COOH(ads) on RuAl(110) with Al/Ru termination / rev-vdW-DF2 / shortest bond from adsorbate O to surface Ru: 2.12 Å / shortest bond from adsorbate C to surface Ru: 2.02 Å / longest O-C bond length within the adsorbate: 1.35 Å / O-H bond length within the adsorbate: 0.98 Å
V_Ga near the Al2O3/In0.5Ga0.5As(001) interface with As termination, 2.4 Å into the In0.5Ga0.5As from interface 1, the upper As-terminated (001) face of In0.5Ga0.5As against Al2O3, site bonded to 4 As / TASK (remark: one site in one model; one charge is only metastable; the defect moves or rebonds away from this site; includes a wider rearrangement of the stack; not converged with the cell's size; a lower state of another sort isn't counted; the same calculation in HSE06 missed its lab check) / transition level above valence band of In0.5Ga0.5As (+1/0): 0.88 eV
beta-gallium(III) oxide in C2/m, Rh-for-Ga substitution (Rh_{Ga}), charge +2, spin 1, on the Ga site with 6 O at a mean 2.00 Å, about Cs symmetry, nucleus: O with 1 Rh at 1.91 Å and 2 Ga at 1.91 to 2.05 Å, 1.91 Å from the atom with the most spin, mean of 2 alike / HSE06 / principal ¹⁷O hyperfine value (smallest in size): 6.85 MHz / principal ¹⁷O hyperfine value (middle in size): 7.67 MHz / principal ¹⁷O hyperfine value (largest in size): -55.9 MHz / core-polarization part of the isotropic ¹⁷O hyperfine coupling: 17.4 MHz
hexagonal lanthana, defect pair of a missing O atom and a Zr-for-La substitution (v_{O}–Zr_{La}), charge +1, on the O site with 6 La at 2.73 Å, atom: O with 1 Zr at 2.23 Å, 4 La at 2.68 to 2.80 Å and 2 O at 2.78 to 2.80 Å, 2.2 Å from the defect / HSE06 ΔSCF on r2SCAN geometries (remark: such values missed their lab check) / core-level O 1s binding-energy shift (relative to the same site in the perfect crystal): 0.27 eV / core-level O 1s binding-energy shift (relative to the mean over O's sites in the perfect crystal): 0.01 eV
conversion of adsorbed Ru(acac)3 into adsorbed Ru(acac)2 plus adsorbed acac on Ru(0001) covered beforehand with 5.7 NH per nm², 1.59 nm² cell, acac: acetylacetonate / harmonic transition-state theory on RPBE//rev-vdW-DF2 (remark: the barrier may be far too high, as the path may not begin at the reactant's lowest pose; any barrier to entering the layer is left out; DFT didn't follow the whole path; may be too fast, as any rise to the separated fragments isn't counted) / log10 of the reaction probability per collision from the gas (300 °C, if the layer doesn't block it): -40.3
gaseous LaF3, name: lanthanum trifluoride / binary-encounter-Bethe (BEB) theory on G0W0 levels//ωB97X-D3(BJ) (remark: not checked against measurements) / electron-impact ionization rate coefficient (Maxwellian electrons, kT = 2 eV): 6.2e-17 m³/s / electron-impact ionization rate coefficient (Maxwellian electrons, kT = 3 eV): 7.8e-16 m³/s / electron-impact ionization rate coefficient (Maxwellian electrons, kT = 5 eV): 6.8e-15 m³/s / electron-impact ionization rate coefficient (Maxwellian electrons, kT = 10 eV): 4.4e-14 m³/s
alpha-quartz SiO2 in P3221, Mg on Si's site next to interstitial H, in its lowest form at each charge / r2SCAN (remark: not checked against measurements) / relaxation volume (charge 0): 23.1 Å³
pre-reactive complex for the oxidative addition reaction IrH(CO)3 + CH3CH2I → IrH(C2H5)I(CO)3 in the gas phase, singlet state / ωB97X-D3(BJ) / entropy at 298 K and 1 bar relative to the separated reactants: -162.5 J/(mol K) / total Hirshfeld charge on the first reactant's atoms: -0.21 e
P at the Mo(110)/TaN(0001) coincidence interface with N-terminated WC-type TaN, substituting on the most compressed Mo site, one solute atom per 1.05 nm², matched at 15:14 surface cells, rotated by 0.4°, TaN strained by 1.4% and -0.7% / r2SCAN (remark: not checked against measurements; an idealized interface, with no sites tried inside the TaN) / segregation energy from a substitutional site in bulk Mo (negative if bound): 1.17 eV
hydroxylated monoclinic ZrO2(-111), with 4.5 bridging OH per nm², F atom (bonded to C; one of 7 alike) of intact adsorbed octafluorocyclobutane, coverage 0.75 per nm² / PBEsol ΔSCF on r2SCAN+rVV10 geometries (remark: its lab check passed, but had no case like this) / core-level F 1s binding energy (from the vacuum level of the adsorbate-free surface, calibrated to one measured line): 694.09 eV
bare NiAl(110), ordered monolayer of the sulfonic acid C8H18O3S (R-SO3H → RSO3* + ½ H2, R = octyl), 3.46 molecules per nm², 2 per cell / r2SCAN+rVV10 on rev-vdW-DF2 geometries (remark: this kind of calculation missed its lab check; such changes were mostly too negative) / change in work function on coating: -0.83 eV
titanium monosilicide (TiSi) in Pnma, vacancy-assisted Os migration, Ti-site substitution plus Ti vacancy, b < c < a cell convention / PBEsol on r2SCAN geometries (remark: not checked against measurements) / solute-vacancy binding energy (positive if they attract): 0.51 eV
Be_i in amorphous Cu50Ta50, largest-void insertion with ionic relaxation, mean of the per-site values / r2SCAN (remark: not checked against measurements; a learned potential made the glass) / solution energy (against bulk Be): -0.15 eV / solution energy at the easiest hop's saddle (against bulk Be): 0.57 eV
saddle point for the gas-phase Al(CH3)3 + Si2Cl6 → Al(SiCl3)(CH3)2 + SiCl3CH3 silylation reaction, singlet pathway / ωB97X-D3(BJ) / Al-C distance (breaking bond): 2.07 Å / Al-C Mayer bond order (breaking bond): 0.66 / Si-Si distance (breaking bond): 2.34 Å / Si-Si Mayer bond order (breaking bond): 0.89 / Al-Si distance (forming bond): 3.35 Å / Al-Si Mayer bond order (forming bond): 0.00
bare InAs(110) surface with no adsorbates, band of the rock of CH3 bonded to Si (mixed with the antisymmetric Si-C stretch of CH3 bonded to Si; the 2nd highest in wavenumber of 3 such; 2 modes per cell) at the reacting site after the step SiMe3(NMe2) → SiMe3* + NMe2*, simulation cell of 1.6 nm² / rev-vdW-DF2 (remark: not checked against measurements; the product may have lower forms) / infrared intensity (per cell, field normal to the surface): 1.2 km/mol
amorphous In-Ga oxide (In:Ga = 1:1), Ga atom (bonded to 4 O; 3.32 Å from the defect) at interstitial H (charge -1; as H on metal; nearest metals In at 1.8 Å, In at 2.1 Å, In at 3.1 Å, Ga at 3.3 Å and Ga at 3.3 Å) / HSE06 on r2SCAN geometries (remark: such values missed their lab check; a learned potential made the glass; usually not the lowest form at this charge; includes a lasting rearrangement of the glass) / quadrupole coupling C_Q of ⁷¹Ga: -8.8 MHz
V_Si close to the interface between nitrided SiO2 and the polar faces of 4H-SiC, 0.6 Å into the 4H-SiC from interface 1, the Si face, (0001), of 4H-SiC against nitrided SiO2, at a site bonded to 3 C + 1 N / TASK (remark: one site in one model; a broken-symmetry spin state; the same calculation in HSE06 missed its lab check) / effective correlation energy U (charge -2): 0.99 eV
monoclinic hafnia in P21/c, defect pair of a N-for-O substitution and a La-for-Hf substitution (N_{O}–La_{Hf}), charge -1, spin 1/2, on the O site with 4 Hf at a mean 2.20 Å, about C1 symmetry, nucleus: N with 3 Hf at 2.17 to 2.24 Å and 1 La at 2.42 Å, part of the defect and with the most spin / HSE06 (remark: this charge is never the stable one) / isotropic ¹⁴N hyperfine coupling a: 19.7 MHz / axial ¹⁴N hyperfine coupling b (A∥ = a + 2b): 36.8 MHz / quadrupole coupling eQVzz/h of ¹⁴N: 5.74 MHz / field-gradient asymmetry η: 0.05 / net spin on the atom (in its Voronoi cell): 0.811 electrons / net s spin on the atom (in its PAW sphere): 0.017 electrons
ordered Hf0.5Zr0.5O2 in Pc, Pt-for-Hf substitution (Pt_{Hf}), polar orthorhombic phase, Hf and Zr in alternate (001) planes, charge +1, spin 1/2, about C1 symmetry, nucleus: O with 1 Pt at 2.03 Å, 2 Zr at 2.13 to 2.28 Å and 1 Hf at 2.47 Å, 3.16 Å from the atom with the most spin / HSE06 / principal ¹⁷O hyperfine value (smallest in size): 0.09 MHz / principal ¹⁷O hyperfine value (middle in size): -0.48 MHz / principal ¹⁷O hyperfine value (largest in size): -20.5 MHz / core-polarization part of the isotropic ¹⁷O hyperfine coupling: 5.07 MHz
otherwise clean Ge(001)-(2×1) surface, reaction AlCl2* → AlCl* + Cl* (decomposition of an adsorbed fragment; the group's Cl moves to a surface Ge atom that is bonded to its site, and its Al atom bonds to a surface Ge atom that is two bonds from its site) at neighbouring atoms of two dimers in one row (Ge-AlCl2 and Ge-Cl), surface supercell of 2.56 nm² / RPBE//r2SCAN+rVV10 (remark: not checked against measurements; a state with two lone dangling bonds may have a lower, spin-polarized form; the surface rearranged as it relaxed) / reaction energy: 1.20 eV
α-quartz germania in P3121, Sr-for-Ge substitution (Sr_{Ge}) / HSE06 (remark: this charge state isn't settled) / distance from the Sr atom to its nearest neighbour, O (charge +3): 2.35 Å / displacement of the Sr atom from the lattice site (charge +3): 1.17 Å / distance from the Sr atom to its nearest neighbour, O (charge 0): 2.42 Å / displacement of the Sr atom from the lattice site (charge 0): 1.42 Å / distance from the Sr atom to its nearest neighbour, O (charge -1): 2.42 Å / displacement of the Sr atom from the lattice site (charge -1): 1.22 Å
gaseous TiCl4, name: titanium tetrachloride / binary-encounter-Bethe (BEB) theory on G0W0 levels//ωB97X-D3(BJ) (remark: not checked against measurements) / total electron-impact ionization cross section at 100 eV: 15.9 Å² / total electron-impact ionization cross section at 200 eV: 12.4 Å² / total electron-impact ionization cross section at 500 eV: 7.18 Å² / total electron-impact ionization cross section at 1000 eV: 4.32 Å²
amorphous In-Zn-O with In:Zn = 1:2, Zn atom (bonded to 4 O; to 5 O without the defect; 3.97 Å from the defect) at interstitial H (charge -1; as H on metal; nearest metals In at 1.8 Å, Zn at 1.9 Å, Zn at 2.1 Å, In at 2.9 Å and In at 2.9 Å) / r2SCAN (remark: not checked against measurements; a learned potential made the glass; usually not the lowest form at this charge; without the cell's charged background, about 0.2 eV higher per unit of positive charge; with the core hole its sign may differ) / initial-state Zn 1s binding-energy shift (relative to its element's mean in the defect-free film): 0.32 eV / initial-state Zn 1s binding-energy shift (relative to the same atom without the defect): 0.01 eV
gallium arsenide (GaAs), defect pair of a Zn-for-Ga substitution and a Si-for-Ga substitution (Zn_{Ga}–Si_{Ga}), charge 0, atom: As with 1 Si at 2.37 Å, 2 Ga at 2.47 Å and 1 Zn at 2.48 Å, 2.4 Å from the defect / HSE06 ΔSCF on r2SCAN geometries (remark: such values missed their lab check; one k-point can split like atoms by about 0.3 eV) / core-level As 3d binding-energy shift (relative to the perfect crystal): 0.09 eV
surface reaction SiCl4(ads) → SiCl3(ads) + Cl(ads) on Co/Si-terminated CoSi(100) with 13.7 Si adatoms per nm², A = 1.17 nm² / rev-vdW-DF2 (remark: this method missed its lab check on clean surfaces' barriers; the saddle is mainly another motion than the bond's breaking) / activation barrier from the adsorbed reactant: 0.55 eV / energy of the transition state relative to the gas-phase reactant: 0.11 eV
clean (110) surface of molybdenum, C atom (bonded to 3 H and C; one of 4 alike) of intact adsorbed SiH2(NEt2)2, 0.65 nm⁻² coverage / RPBE ΔSCF on r2SCAN+rVV10 geometries (remark: not checked against measurements; at best metastable, as a reacted form is lower) / core-level C 1s binding-energy shift (relative to C bonded to 3 H and C in gaseous SiH2(NEt2)2, after adding the adsorbate-free surface's work function): -0.95 eV
gas-phase oxidative addition RhCp + H2S → RhHCp(SH) / ωB97M-V//ωB97X-D3(BJ) (remark: this method missed its lab check on activation energies; part of the path wasn't followed, so the barrier may be higher) / transition-state enthalpy at 298 K (relative to the separated reactants, triplet path): -77.6 kJ/mol
anatase TiO2 in I41/amd, Cr on Ti's site, charge +1, spin 1/2, about Cs symmetry, nucleus: O with 1 Cr at 1.78 Å and 2 Ti at 2.02 to 2.03 Å, 1.78 Å from the atom with the most spin / HSE06 / net p spin on the atom (in its PAW sphere): -0.034 electrons
non-crystalline La2Si2O7, reaction Si-O + CH3OH → Si-OCH3 + H-O of one molecule with one Si-O bond, search over bonds of this kind, lowest result / PBE0-D3(BJ) on r2SCAN+rVV10 geometries (remark: the same calculation in r2SCAN+rVV10 missed its lab check on reaction energies; a learned potential made the glass; the search is unsure in glasses with a metal; includes a lasting rearrangement of the glass) / reaction energy (from the free gas and the empty glass, negative if favourable): -0.75 eV
IGZO (InGaZnO4) in P2/m, missing O atom (v_{O}), Ga and Zn ordered in rows, charge +1, spin 1/2, on the O site with 3 In and 1 Zn at a mean 2.12 Å, about Cs symmetry, nucleus: In with 5 O at 2.12 to 2.22 Å, 3.42 Å from the atom with the most spin, mean of 2 alike / HSE06 (remark: this charge is never the stable one) / quadrupole coupling eQVzz/h of ¹¹⁵In: 222 MHz / field-gradient asymmetry η: 0.73 / net spin on the atom (in its Voronoi cell): 0.129 electrons / net s spin on the atom (in its PAW sphere): 0.029 electrons / net p spin on the atom (in its PAW sphere): 0.017 electrons / net d spin on the atom (in its PAW sphere): 0.007 electrons
dimerized Si(100)-(2×1) slab with one Si–NH2 and one Si–H bond per dimer (all Si–NH2 on the same side of the row), those unreacted N-H bonds that were held in place (2 per cell) around the step N-H* + SiMe3(NMe2) → N-SiMe3* + HNMe2, simulation cell of 1.2 nm² / finite-field PBEsol (remark: not checked against measurements; each bond is taken as a local mode) / summed infrared intensity of their stretches (before the step, field normal to the surface): 4 km/mol
Nb at the Rh(111)/TaN(0001) coincidence interface with Ta-terminated WC-type TaN, substituting on the most compressed Rh site, one solute atom per 1.00 nm², matched at 16:13 surface cells, rotated by 13.9°, TaN strained by 1.5% and 1.5% / r2SCAN (remark: not checked against measurements; an idealized interface, with no sites tried inside the TaN) / segregation energy from a substitutional site in bulk Rh (negative if bound): 0.34 eV